TiSe [P6_3/mmc, No. 194] (-0.5% uniaxial deformation along [0001]) was studied in PBEsol, where its lattice parameter a equals 3.364 Å, its c lattice constant equals 6.727 Å, its theoretical density equals 6.389 g/cm^3, its nearest-neighbor distance averaged over all atoms equals 2.569 Å, its distance from selenium to the closest atom in its first coordination shell equals 2.569 Å and its maximum distance from Se to its first-shell neighbors equals 2.569 Å. Experiment gives unstrained TiSe (NiAs type (B8), P63/mmc) a = 3.56, c = 6.22 Å.